First-principles data

[B2GP-PLYP-D3(BJ)//ωB97X-D3(BJ)] polar dissociation of an isolated SiF3(SH) molecule to SiF3⁺ and SH⁻ by electron impact (remark: not checked against measurements): reaction threshold energy from thermochemistry at 0 K = 10.98 eV
[HISS] α-aluminum(III) oxide, substitutional palladium impurity at the aluminum site, total spin moment of 1 μB in the -2 charge state and 0 μB in the -3 charge state: configuration coordinate displacement ΔQ for the -2/-3 transition = 5.81 amu^½ Å, ΔR_max between charge states -2 and -3 = 0.53 Å
[rev-vdW-DF2] the reaction Al(CH3CH(CH2)CH3)2* + RhF6* → Al(CH3CH(CH2)CH3)2F* + RhF5* on Al/Rh-terminated RhAl(110) (remark: this method missed its lab check; a lower minimum lies just before the saddle; further bonds break past the saddle; the top lies below the separated reactants or products): activation energy relative to the separately adsorbed reactants = -1.25 eV
[LAK on r2SCAN geometries] amorphous InGaZnO_x (In/Ga/Zn molar ratio 1/1/4), Zn atom (bonded to 5 O; 3.64 Å from the defect) at an O vacancy holding one H (charge -1; as H on metal; the missing O was bonded to 4 Zn; nearest metals Zn at 1.9 Å, Zn at 2.1 Å, Zn at 2.1 Å, Zn at 2.8 Å and Zn at 3.0 Å) (remark: such values missed their lab check; a learned potential made the glass; it may ionize in a larger cell; metals trap two of the electrons, and in HSE06 such forms are almost never as stable as charge +1): zinc-67 quadrupolar coupling C_Q = -14.4 MHz
[harmonic transition-state theory on r2SCAN+rVV10//rev-vdW-DF2] AlH2Br* -> AlHBr* + H* on γ-TiAl(110) with Al termination (remark: the same calculation in rev-vdW-DF2 missed its lab check on barriers; a bond is so stretched that an adsorbate may be little more than its pieces; the slab's lower magnetic state isn't used): log10 of the rate constant of the forward reaction in s⁻¹ at 200 °C = 11.6, log10 of the rate constant of the forward reaction in s⁻¹ at 300 °C = 11.8, log10 of the rate constant of the forward reaction in s⁻¹ at 400 °C = 12.0
[r2SCAN on HSE06 geometries] InGaZnO4 (indium gallium zinc oxide) [P2/m, No. 10], substitutional cobalt impurity at the gallium site, Ga and Zn ordered in rows, charge +1, spin 3/2, about Cs symmetry, nucleus: O with 1 Co at 1.86 Å, 2 Zn at 2.01 Å and 1 Ga at 2.16 Å, 1.86 Å from the atom with the most spin (remark: the ground state is unsure): Voronoi spin population of the atom = 0.164 electrons
[transition-state theory on optB88-vdW//r2SCAN+rVV10] methylated amorphous SiO2 as a model for SiOCH, with 2.8 Si–CH3 nm⁻² and 1.4 OH nm⁻², reaction OH* + PhSH → SPh* + H2O (PhSH = benzenethiol), supercell area 1.45 nm², p_gas = 10 Pa (remark: r2SCAN+rVV10 missed its lab check on sticking probabilities; one patch of a glass that a learned potential made; the slab may have a lower form): log10(net TOF / s⁻¹) at 150 °C, without competing reactions = -12.3, log10(net TOF / s⁻¹) at 250 °C, without competing reactions = -10.2, log10(net TOF / s⁻¹) at 350 °C, without competing reactions = -8.7, log10(net TOF / s⁻¹) at 450 °C, without competing reactions = -7.6
[PBE0-D3(BJ)//ωB97X-D3(BJ)] the gas-phase dissociative ionization e⁻ + P(OEt) → P⁺ + OEt + 2 e⁻ (remark: not checked against measurements; a structure keeps a stray imaginary mode): reaction threshold energy from thermochemistry at 0 K = 13.73 eV
[DFT-r2SCAN] N2_i molecule in a-In-Ga-Zn-O at an In:Ga:Zn atomic ratio of 2:3:1, Q = 0, molecular N2 configuration, N–metal coordination number 0 for both atoms (remark: a learned potential made the glass): N–N bond distance = 1.092 Å, highest harmonic wavenumber of the defect with the host atoms frozen = 2416 cm⁻¹, average net Bader charge on that N = -0.03 e
[B2GP-PLYP-D3(BJ)//ωB97X-D3(BJ)] gaseous TaMeCl2, name: dichloro(methyl)tantalum (remark: the singlet is spin-contaminated, so the true gap may differ much; a ground state's spin is unsure): singlet–triplet electronic energy gap (ES − ET) = 0.03 eV
[HSE06 (partly with r2SCAN force constants) + T-matrix and Boltzmann transport] zinc-blende carborundum, arsenic interstitial defect, defect charge +1, spin moment 2 μB, concentration 1·10²⁰ cm⁻³, neglecting scattering by free electrons and holes (remark: the same calculation in r2SCAN missed its lab check on dopants that give free carriers; the defect's scattering is probably a little low; leaves out scattering by the defect's spin or reorientation; may not be converged in the phonon mesh; rough, as a distortion around the defect is nearly unstable): κL at 200 K = 190 W m⁻¹ K⁻¹, κL at 400 K = 126 W m⁻¹ K⁻¹, κL at 600 K = 96.6 W m⁻¹ K⁻¹
[DD-r2SCAN] GaN (gallium mononitride), pair made of a substitutional arsenic impurity at the nitrogen site and a substitutional arsenic impurity at the nitrogen site, lowest formation energy configuration for each q (remark: not checked against measurements): relaxation volume ΔV_rel of the 0 charge state = 34.0 Å^3, biaxial strain coefficient of the formation energy, (001) plane, tensile strain positive, charge state q = 0 = -642 meV/%, rate of change of the formation energy with uniaxial-stress tensile strain along [100], q = 0, lowest value over orientations = -220 meV/%, strain sensitivity of the defect formation energy under [100] uniaxial tensile stress, signed maximum over orientations (q = 0) = -209 meV/%
[PBE0-D3(BJ)//ωB97X-D3(BJ)] AlClBr + Cl⁻ channel of DEA to gaseous AlCl2Br (remark: not checked against measurements): reaction threshold energy from thermochemistry at 0 K = 1.26 eV
[harmonic transition-state theory on optB88-vdW//rev-vdW-DF2] O2 dissociation (O2* → 2 O*) on Ru(10-15) with 5.9 preadsorbed C2H5 per nm², surface cell area 1.35 nm² (remark: the same calculation in rev-vdW-DF2 missed its lab check on clean surfaces' barriers; the layer rearranges into a lower form than its reference; the layer has a lower arrangement that the search missed; the layer rearranges into a higher form than its reference, and a lower one may exist; the search may have missed a lower arrangement of the layer): base-10 logarithm of the per-site reverse rate constant in s⁻¹ at 300 °C and unit coverages = -17.8
[r2SCAN+rVV10] rearranged NH2/NH-terminated amorphous Si3N4 after replacement of 3.4 NH2/nm² with F, 1.16 nm² surface cell (remark: one patch of a glass that a learned potential made): mean net atomic charge (Bader) before modification, surface Si that gains 1 added F neighbors = 3.19 e, Q_Bader (mean, after modification) of surface Si bonded to 1 added F = 3.24 e, mean Si–N back-bond length before modification, for back bonds that stay intact, surface Si bonded to 1 of the added F = 1.758 Å, mean bond distance from surface Si carrying 1 added F to its back-bonded N neighbours, intact bonds, after modification = 1.744 Å
[ωB97X-D3(BJ)] gaseous OsO4: μ = 0.00 D
[r2SCAN+rVV10] a-HfO2 slab with 6.7 surface OH per nm², reaction O-H* + HfCl4 → O-HfCl3* + HCl at a full inhibitor layer of acetic acid (bound by AcOH + OH* → C2H3O2* + H2O; 6.7 per nm²), less one molecule per cell,, 1.19 nm² supercell (remark: not checked against measurements; from a constrained structure, not a true saddle; one patch of a glass that a learned potential made): ETS relative to the separated reactants = -0.18 eV, reaction barrier from the adsorbed state = 1.46 eV, ΔETS = ETS(with inhibitor) − ETS(without inhibitor), best site on each surface = 1.46 eV
[PBE0-D3(BJ)//ωB97X-D3(BJ)] the gas-phase dissociative electron attachment e⁻ + WHCl5 → WHCl4 + Cl⁻ (remark: not checked against measurements): reaction threshold energy from thermochemistry at 0 K = -1.27 eV
[optB88-vdW//PBE0-D3(BJ)] the gas-phase reaction Mo2O4Cl4 → 2 MoO2Cl2 (remark: not checked against measurements): enthalpy change of dissociation at 298 K = 22.4 kJ/mol
[HSE06 on r2SCAN+rVV10 geometries] T-phase (P42/nmc) ZrO2 (110) film with 7 layers of metal ions and vacuum on both sides, bare slab, Miller indices for a 3.6 × 3.6 × 5.2 Å cell (remark: not checked against measurements; it may have no barrier to the lower form; only metastable; the k-mesh can miss a band edge): two-surface average ionization energy (IE) = 8.16 eV, mean of the top- and bottom-surface EAs = 3.42 eV, theoretical band gap (counting any surface states) = 4.73 eV
[harmonic transition-state theory on r2SCAN+rVV10//rev-vdW-DF2] surface dissociation step CH3F* + * → CH3* + F* on Al/Co-terminated CoAl(110) (remark: the same calculation in rev-vdW-DF2 missed its lab check on barriers; the energy of spin polarization is rev-vdW-DF2's; the slab's lower magnetic state isn't used): log10 of the rate constant of the forward reaction in s⁻¹ at 200 °C = 3.4, log10 of the rate constant of the forward reaction in s⁻¹ at 300 °C = 5.2, log10 of the rate constant of the forward reaction in s⁻¹ at 400 °C = 6.4, base-10 logarithm of the per-site reverse rate constant in s⁻¹ at 300 °C and unit coverages = -10.9, log10 of the reactive sticking coefficient at 300 °C = -7.2
[r2SCAN+rVV10] bare (001) face of TiSi2 in the C54 structure (Strukturbericht notation), tetrakis(dimethylamido)hafnium adsorbed on a full inhibitor layer of (dimethylamino)trimethylsilane (bound by SiMe3(NMe2) → SiC3H9* + C2H6N*; 1.3 per nm²), 1.57 nm² supercell (remark: the slab has a lower form): closest H···C contact, H of the molecule to C of an inhibitor = 2.58 Å, precursor Hf height above the top non-hydrogen atom of the undisturbed layer = 2.7 Å, net molecular charge in the adsorbed state (Bader partitioning) = -0.03 e
[DFT (LDA)] perovskite SrTiO3, (001) film at -2% biaxial strain, space group I4cm, pseudocubic axes a ≤ b, single domain at 0 K and fixed strain (remark: the same calculation in r2SCAN+rVV10 missed its lab check; seems to include a switch that may be irreversible; the cell is polar, so this may be a frozen ferroelectric's response; r2SCAN+rVV10 missed a lab check of how strain shifts anatase's soft mode; omits the quantum motion that keeps real SrTiO3 non-polar): out-of-plane ΔP at 1 MV/cm (softer polarity) = 41.80 μC/cm2, stored energy density at an out-of-plane field of 1 MV/cm in the softer direction = 2.85 J/cm³
[HSE06-D3(BJ) on r2SCAN+rVV10 geometries] monolayer CdBr2 on monolayer InSe in antiparallel AbbA AcB stacking, stacking order: bottom → top, anions: uppercase, in-plane lattices: strained to match (remark: not checked against measurements): change in electrostatic potential from the bottom vacuum to the top vacuum = 22.9 mV
[r2SCAN-D4/SMD//B3LYP-D4 with no outer waters] aqueous conversion of [Ni(C6H4O2)(OH)(H2O)3]⁻ (octahedral, triplet, ligand bound by 2 phenolic O) to [Ni(C6H4O2)(OH)(H2O)2]⁻ (square pyramidal, triplet, ligand bound by 2 phenolic O), balanced by liquid water; ligand, in any protonation state: catecholate (remark: not checked against measurements): standard Gibbs energy change at 25 °C = 7.6 kJ/mol
[ωB97X-D3(BJ)] gaseous Hf(NHMe)4⁺, doublet, cation of: tetrakis(methylamido)hafnium: Hirshfeld partial charge on hafnium = 0.78 e, least positive Hirshfeld charge on one methylamido ligand = -0.05 e, most positive Hirshfeld charge on one methylamido ligand = 0.37 e, Hirshfeld spin on Hf = -0.01, lowest Hirshfeld spin population on one methylamido ligand = 0.01, highest Hirshfeld spin population on one methylamido ligand = 0.91
[RPBE//rev-vdW-DF2] CHNH2 adsorbed on Si-terminated ZrSi2(021) (axes c < a < b) (remark: the same calculation in rev-vdW-DF2 missed its lab check): ΔEf (vs. CH4(g), NH3(g), H2(g)) = 1.50 eV
[r2SCAN + T-matrix and Boltzmann transport] zinc-blende InP [F-43m], interstitial Mg, charge +2, no free-carrier scattering (remark: this method missed its lab check on dopants that give free carriers; the defect's scattering is probably a little low): critical defect density nc for a 10% loss of lattice thermal conductivity (LTC) at room temperature = 6e+18 cm^-3, critical defect density nc for a 50% loss of lattice thermal conductivity (LTC) at room temperature = 8.6e+19 cm^-3
[DFT-HSE06] rutile titanium(IV) oxide [P42/mnm, No. 136], substitutional silicon impurity at the titanium site: nearest-neighbour distance dNN of Si (neighbour: O), charge +2 = 1.69 Å, distance of the Si atom from the lattice site, charge +2 = 0.26 Å, nearest-neighbour distance dNN of Si (neighbour: O), charge 0 = 1.80 Å, distance of the Si atom from the lattice site, charge 0 = 0.00 Å
[LAK] titanium osmium germanide (TiOsGe) [Ima2, No. 46], geometry optimized at the r²SCAN level, axis convention c < a < b: average Fermi velocity = 2.78 ×10⁵ m/s
[transition-state theory on HSE06-D3(BJ)//r2SCAN+rVV10 (no better than guessing on published processes)] a-Si3N4 [4.3 NH2 + 4.3 NH per nm²] in comparison with a-SiO2 [4.1 OH per nm²], initial uptake of dicarbonyl(methylcyclopentadienyl)(nitrosyl)molybdenum with no inhibitor, 10 Pa precursor partial pressure (remark: r2SCAN+rVV10 missed its lab check on sticking probabilities; first steps on ideal surfaces, not a film's selectivity; one patch of a glass that a learned potential made; the slab has a lower form; this approach missed its lab check on selectivity): decadic logarithm of the uptake rate ratio r(Si3N4)/r(SiO2) at 150 °C = 2.6, decadic logarithm of the uptake rate ratio r(Si3N4)/r(SiO2) at 250 °C = 2.0, decadic logarithm of the uptake rate ratio r(Si3N4)/r(SiO2) at 350 °C = 1.6
[a collision-limit estimate on ωB97M-V//PBE0-D3(BJ)] gas-phase reaction GaF3(AsH3) → GaF3 + AsH3 (remark: not checked against measurements): log10(k∞,max/s⁻¹) at 200 °C = 9.3, log10(k∞,max/s⁻¹) at 300 °C = 10.6, log10(k∞,max/s⁻¹) at 400 °C = 11.5